Computed values

According to DFT (r2SCAN), InMnCu₂ in Fm3̄m has a centroid of the Cu-projected phonon DOS of 131 cm^-1, a centroid of the Mn-projected phonon DOS of 163 cm^-1 and a centroid of the In-projected phonon DOS of 128 cm^-1.
According to DFT (r2SCAN), Si₇C in P4̄3m has a DOS-weighted average phonon frequency ω_av of 374 cm^-1, a θ_D (from mean phonon frequency) of 717 K, a largest gap in the phonon spectrum of 59 cm^-1, a zero-point energy of 69.5 meV/atom and a c_V(298 K) of 0.720 J/g·K.
At the DFT (r2SCAN) level, AlH₃ in Cmcm shows a centroid of the Al-projected phonon DOS of 306 cm^-1 and a centroid of the H-projected phonon DOS of 1136 cm^-1.
At the DFT (r2SCAN) level, MnNaP in P4/nmm shows a centroid of the Na-projected phonon DOS of 156 cm^-1, a centroid of the Mn-projected phonon DOS of 183 cm^-1 and a centroid of the P-projected phonon DOS of 245 cm^-1.
At the r2SCAN+rVV10 level, Sc(HCO2)3 in R-3c shows a centroid of the Sc-projected phonon DOS of 276 cm^-1, a centroid of the H-projected phonon DOS of 1646 cm^-1, a centroid of the C-projected phonon DOS of 922 cm^-1 and a centroid of the O-projected phonon DOS of 464 cm^-1.
According to DFT (r2SCAN), In₂NiCa in Cmcm has a centroid of the Ca-projected phonon DOS of 157 cm^-1, a centroid of the Ni-projected phonon DOS of 148 cm^-1 and a centroid of the In-projected phonon DOS of 108 cm^-1.
According to r2SCAN+rVV10, C₁₂H₈CdN₁₀S₂ in Aea2 has a centroid of the Cd-projected phonon DOS of 113 cm^-1, a centroid of the C-projected phonon DOS of 860 cm^-1, a centroid of the N-projected phonon DOS of 711 cm^-1, a centroid of the H-projected phonon DOS of 1670 cm^-1 and a centroid of the S-projected phonon DOS of 206 cm^-1.
According to DFT (r2SCAN), BiRhS in P213 has a centroid of the Bi-projected phonon DOS of 112 cm^-1, a centroid of the Rh-projected phonon DOS of 173 cm^-1 and a centroid of the S-projected phonon DOS of 273 cm^-1.
At the r2SCAN+rVV10 level, InCuTeS in I2₁2₁2₁ shows a DOS-weighted average phonon frequency ω_av of 149 cm^-1, a θ_D (from mean phonon frequency) of 286 K, a largest gap in the phonon spectrum of 56 cm^-1, a zero-point energy of 27.7 meV/atom and a c_V(298 K) of 0.279 J/g·K.
At the DFT (r2SCAN) level, LiAlSiO₄·H₂O in Pna2₁ shows a centroid of the Li-projected phonon DOS of 432 cm^-1, a centroid of the Al-projected phonon DOS of 487 cm^-1, a centroid of the H-projected phonon DOS of 1672 cm^-1, a centroid of the Si-projected phonon DOS of 599 cm^-1 and a centroid of the O-projected phonon DOS of 487 cm^-1.
According to DFT (r2SCAN), RhScCa₃O₆ in R3̄c has a centroid of the Ca-projected phonon DOS of 211 cm^-1, a centroid of the Sc-projected phonon DOS of 303 cm^-1, a centroid of the Rh-projected phonon DOS of 268 cm^-1 and a centroid of the O-projected phonon DOS of 404 cm^-1.
According to r2SCAN+rVV10, Sr₄GeTe₅ in I4 has a centroid of the Sr-projected phonon DOS of 108 cm^-1, a centroid of the Ge-projected phonon DOS of 86 cm^-1 and a centroid of the Te-projected phonon DOS of 88 cm^-1.
According to r2SCAN+U, In₂NiBiO₆ in R3 has a DOS-weighted average phonon frequency ω_av of 293 cm^-1, a θ_D (from mean phonon frequency) of 561 K, a largest gap in the phonon spectrum of 7 cm^-1, a zero-point energy of 54.4 meV/atom and a c_V(298 K) of 0.348 J/g·K.
At the DFT (r2SCAN) level, ErSF in P4/nmm shows a centroid of the Er-projected phonon DOS of 118 cm^-1, a centroid of the S-projected phonon DOS of 268 cm^-1 and a centroid of the F-projected phonon DOS of 284 cm^-1.
According to r2SCAN+U, MoGdBa₂O₆ in C2/m has a centroid of the Ba-projected phonon DOS of 93 cm^-1, a centroid of the Gd-projected phonon DOS of 148 cm^-1, a centroid of the Mo-projected phonon DOS of 254 cm^-1 and a centroid of the O-projected phonon DOS of 351 cm^-1.
At the DFT (r2SCAN) level, Nb₃Bi₂S₆ in P6₃/mcm shows a centroid of the Bi-projected phonon DOS of 64 cm^-1, a centroid of the Nb-projected phonon DOS of 206 cm^-1 and a centroid of the S-projected phonon DOS of 296 cm^-1.
At the DFT (r2SCAN) level, chalcopyrite GaCuSe₂ in I4̄2d shows a centroid of the Cu-projected phonon DOS of 120 cm^-1, a centroid of the Ga-projected phonon DOS of 173 cm^-1 and a centroid of the Se-projected phonon DOS of 164 cm^-1.
At the DFT (r2SCAN) level, Sr2TiIrO6 in C2/m shows a DOS-weighted average phonon frequency ω_av of 313 cm^-1, a θ_D (from mean phonon frequency) of 601 K, a largest gap in the phonon spectrum of 135 cm^-1, a zero-point energy of 58.3 meV/atom and a c_V(298 K) of 0.393 J/g·K.
According to r2SCAN+rVV10, Ga2AlAsTe3 in Cm has a centroid of the Ga-projected phonon DOS of 164 cm^-1, a centroid of the Al-projected phonon DOS of 283 cm^-1, a centroid of the As-projected phonon DOS of 173 cm^-1 and a centroid of the Te-projected phonon DOS of 105 cm^-1.
At the DFT (r2SCAN) level, Zn₃K₂O₄ in C2/c shows a centroid of the K-projected phonon DOS of 136 cm^-1, a centroid of the Zn-projected phonon DOS of 185 cm^-1 and a centroid of the O-projected phonon DOS of 385 cm^-1.
At the DFT (r2SCAN) level, AlPd₂ in Pnma shows a centroid of the Pd-projected phonon DOS of 138 cm^-1 and a centroid of the Al-projected phonon DOS of 257 cm^-1.
According to r2SCAN+U, WNiO₄ in C2/m has a centroid of the Ni-projected phonon DOS of 227 cm^-1, a centroid of the W-projected phonon DOS of 205 cm^-1 and a centroid of the O-projected phonon DOS of 479 cm^-1.
At the DFT (r2SCAN) level, perovskite MgKF₃ in Pm3̄m shows a centroid of the K-projected phonon DOS of 144 cm^-1, a centroid of the Mg-projected phonon DOS of 356 cm^-1 and a centroid of the F-projected phonon DOS of 276 cm^-1.
According to r2SCAN+rVV10, HfSeS in P2₁/m has a centroid of the Hf-projected phonon DOS of 110 cm^-1, a centroid of the Se-projected phonon DOS of 158 cm^-1 and a centroid of the S-projected phonon DOS of 263 cm^-1.
At the DFT (r2SCAN) level, CoFe in Fd3̄m shows a centroid of the Fe-projected phonon DOS of 233 cm^-1 and a centroid of the Co-projected phonon DOS of 218 cm^-1.
At the r2SCAN+rVV10 level, HfGeTe in P4/nmm shows a centroid of the Hf-projected phonon DOS of 121 cm^-1, a centroid of the Ge-projected phonon DOS of 164 cm^-1 and a centroid of the Te-projected phonon DOS of 135 cm^-1.
At the r2SCAN+U level, LaNiB3O7 in Cmme shows a centroid of the La-projected phonon DOS of 130 cm^-1, a centroid of the Ni-projected phonon DOS of 246 cm^-1, a centroid of the B-projected phonon DOS of 827 cm^-1 and a centroid of the O-projected phonon DOS of 562 cm^-1.
At the r2SCAN+rVV10 level, Ga₂BaTe₂S₂ in Cccm shows a centroid of the Ba-projected phonon DOS of 75 cm^-1, a centroid of the Ga-projected phonon DOS of 170 cm^-1, a centroid of the Te-projected phonon DOS of 106 cm^-1 and a centroid of the S-projected phonon DOS of 225 cm^-1.
According to DFT (r2SCAN), V₂Sr₂O₇ in P1̄ has a centroid of the Sr-projected phonon DOS of 132 cm^-1, a centroid of the V-projected phonon DOS of 397 cm^-1 and a centroid of the O-projected phonon DOS of 426 cm^-1.
At the DFT (r2SCAN) level, SnCs₂Ge₃O₉ in P6₃/m shows a centroid of the Cs-projected phonon DOS of 69 cm^-1, a centroid of the Sn-projected phonon DOS of 212 cm^-1, a centroid of the Ge-projected phonon DOS of 300 cm^-1 and a centroid of the O-projected phonon DOS of 450 cm^-1.
According to r2SCAN+rVV10, K5AuO2I2 in Pbam has a centroid of the K-projected phonon DOS of 122 cm^-1, a centroid of the Au-projected phonon DOS of 92 cm^-1, a centroid of the O-projected phonon DOS of 329 cm^-1 and a centroid of the I-projected phonon DOS of 66 cm^-1.
According to DFT (r2SCAN), CuAlZrS4 in Imma has a centroid of the Cu-projected phonon DOS of 120 cm^-1, a centroid of the Al-projected phonon DOS of 245 cm^-1, a centroid of the Zr-projected phonon DOS of 144 cm^-1 and a centroid of the S-projected phonon DOS of 260 cm^-1.